## ScPdP (P31m)
r2SCAN results
remark: doubtful: the average over energy may be far from the value at the Fermi level itself, and can even change the other way
D(E) averaged from about 0.4 eV below to about 0.4 eV above EF: 0.204 states/eV per atom

## CoNiMn2 (P4/mmm)
revTPSS results
net magnetic moment μ: 2.26 μ_B/atom

## TaPt4 (C2/m), neutral N interstitial, 30-atom cell
r2SCAN+D3(BJ)+SOC results
D(E) averaged from about 0.4 eV below to about 0.4 eV above EF: 0.753 states/eV per atom

## Ti3Ta4VC4 (P3m1), Nb substituting for Ti (site 1 of 3), 1 in 12
PET-OMAD-S (machine-learned potential) results
substitutional energy: 0.23 eV

## Hf₅C₄N (C2/m)
BEEF-vdW results
D(E) averaged from about 0.4 eV below to about 0.4 eV above EF: 0.159 states/eV per atom

## Ti3Ir2NiGa3 (P-62m)
PBEsol results
atomic volume: 14.3 Å3/atom

## MnCo₄Ni₈ (C2/m)
PET-OMat-S (machine-learned potential) results
bulk modulus K: 171 GPa

## La₈AsP₃Te₄ (R-3m), neutral native P interstitial, 32-atom host supercell, chemical potentials taken from the elemental phases
SevenNet-0 (machine-learned potential) results
ΔEf: 0.81 eV